First-principles data

We ran GGA-PBE on the (0001) surface of Re3Ni (P63/mmc) (6.6 Å film) and found that its surface energy σ is 2.93 J/m2. When the (100) surface of beta-Ga2O3 (C2/m) (17.9 Å film) is calculated with GGA-PBE (remark: doubtful: it includes the strain energy of another functional's geometry), the surface energy σ is 0.43 J/m2. In the lab, Al2O3 (phase not stated) shows a mean surface energy of 0.905 J/m² (polycrystal). We ran MACE-MPA-0 (machine-learned potential) on the (100) face of theta-aluminum oxide (11.6 Å film) and found that its surface energy σ is 0.63 J/m2. When the (001) surface of rock-salt ZnO (Fm-3m) (8.7 Å film) is calculated with GGA-PBE, the surface energy σ is 0.59 J/m2. We ran PET-OMAD-S (machine-learned potential) on the (010) face of VWO₄ (Cmmm) (13.5 Å film) and found that its surface energy σ is 0.96 J/m2. When the (001) face of γ-lithium iron(III) oxide (8.4 Å film) is calculated with PET-OMat-S (machine-learned potential) (remark: not the ground state), the surface energy σ is 0.85 J/m2. We ran DFT-LDA on the (110) face of cubic cadmium sulphide (F-43m) (8.3 Å film) (remark: doubtful: it includes the strain energy of another functional's geometry) and found that its surface energy σ is 0.52 J/m2. We ran PET-OMat-S+D3(BJ) (machine-learned potential) on the (10-10) face of LaNaTe₂ (R-3m) (6.6 Å film) and found that its surface energy σ is 0.71 J/m2. We ran r²SCAN+D3(BJ) on the (10-10) face of C14 Al₂Hf (4.5 Å film) and found that its surface energy σ is 2.07 J/m2. We ran PET-OMat-S (machine-learned potential) on the (11-20) face of Ga₅PAs₂Sb₂ (R3m) (4.1 Å film) and found that its surface energy σ is 0.38 J/m2. We ran MACE-MPA-0+D3(BJ) (machine-learned potential) on the (100) face of Cs₃BrI₂ (Cmmm) (12.6 Å film) and found that its surface energy σ is 0.23 J/m2. We ran r²SCAN+SOC on the (10-11) face of IrPd (R-3m) (9.4 Å film) (remark: doubtful: it includes the strain energy of another functional's geometry) and found that its surface energy σ is 2.08 J/m2. When the (110) face of CuY (Pm-3m) (7.3 Å film) is calculated with PET-MAD-S 1.6 (machine-learned potential), the surface energy σ is 1.07 J/m2. We ran revPBE on the (10-10) face of W₂Ta (P-3m1) (15.8 Å film) (remark: doubtful: it includes the strain energy of another functional's geometry) and found that its surface energy σ is 3.32 J/m2. In experiments on Mg (P63/mmc), the mean surface energy is 0.79 J/m². We ran GGA-PBE on the (001) surface of Mg (Fm-3m) (6.8 Å film) and found that its surface energy σ is 0.71 J/m2. We ran GGA-PBEsol on the (11-20) face of MoHfN₂ (P-6m2) (7.2 Å film) and found that its surface energy σ is 1.39 J/m2.